{"formula": "gaseous SnMe3(acac)⁺", "case": "doublet, cation of: (acetylacetonato)trimethyltin", "xc": "ωB97X-D3(BJ)", "smallest angle between Sn–C and Sn–O bonds at the same Sn atom [°]": 77, "maximum C–Sn–O valence angle [°]": 165, "θ_O-Sn-O [°]": 88}
{"formula": "gaseous SnMe3(O2CH)⁺", "case": "doublet, cation of: (formato)trimethyltin", "xc": "ωB97X-D3(BJ)", "smallest angle between Sn–C and Sn–O bonds at the same Sn atom [°]": 80, "maximum C–Sn–O valence angle [°]": 141, "θ_O-Sn-O [°]": 61}